DFT results

Within HSE, a neutral Ag vacancy in HfAuAg (P4/nmm) (24-atom cell) is found to have an average DOS within approximately ±0.4 eV of the Fermi level of 0.356 states/eV per atom. An Al-for-Ti substitution (Al(Ti)) in hexagonal TiB2 (1 in 8) was studied in HSE, where its energy of substitution equals 3.8 eV. Within GGA-PBEsol, a (10-10) slab of UPtIn (P-62m, hexagonal) (6.3 Å film) is found to have a vacuum work function of 3.2 eV. Within v2-sregTM, a (100) slab of SrRuNiSi2 (I-4m2, tetragonal) (8.0 Å film) is found to have an average DOS within approximately ±0.2 eV of the Fermi level of 0.371 states/eV per atom. Within HSE, a (110) slab of K2NaRhF6 (Fm-3m, cubic) (5.9 Å film) is found to have a calculated band gap of 4.3 eV. Within EAM (force field), PtNiCu3 (Imm2, orthorhombic) (remark: without LO-TO splitting) is found to have a highest phonon wavenumber at q = 0 (without LO–TO splitting) of 280 cm^-1. Neutral Nb on the W site (Nb(W)) (site 2 of 3) in TaNb4W5 (P4/mmm, tetragonal) (40-atom cell, from the pure elements) was studied in r²SCAN, where its E_form equals 0.2 eV. Within SCAN, Al2PAs (Pca2_1, orthorhombic) (remark: doubtful: it includes the strain energy of another functional's geometry) is found to have a formation energy per atom of -0.5 eV/atom. Within OFR2, K5AuO2Te (P4/mmm, tetragonal) is found to have a cell volume per atom of 29 Å3/atom. A F-for-O substitution (F(O)) in Sr2ScRuO6 (R-3, rhombohedral) (1 in 18) was studied in SOGGA (remark: not the ground state; doubtful: the moment doesn't fit the electron count, so bands are partly filled on this k-mesh), where its net spin magnetization integrated over the cell equals 5.485 Bohr magnetons and its largest atomic spin magnetic moment equals 1.708 Bohr magnetons. Within r2SCAN+D3(BJ), an I-for-Se substitution (I(Se)) in 2H-TaSe2 (1 in 16) is found to have a cell parameter a of 3.463 Å, a unit cell dimension c of 13.11 Å, an average distance from the dopant site to its 3 nearest neighbors of 2.861 Å and a change in average atomic volume of 1.934 %. A N-for-C substitution (N(C)) in SnSi4C (P3m1, trigonal) (1 in 4) was studied in DFT-LDA, where its calculated energy gap between occupied and unoccupied states equals 0.000 eV.